DFT results

aqueous [Fe(C3H4N2)2(H2O)4]²⁺ (octahedral, quintet, ligand bound by 2 ring N, protonated at ring N ×2; ligand, in any protonation state: imidazole) was studied in ωB97M-V/SMD//B3LYP-D4 with no outer waters, where its IAO-derived charge on the iron atom equals 1.41 e, its mean intrinsic atomic orbital charge per imidazole ligand equals 0.13 e, its IAO group charge averaged over the water ligands equals 0.08 e, its max q_IAO(H) equals 0.431 e and its N_α − N_β on Fe equals 3.78.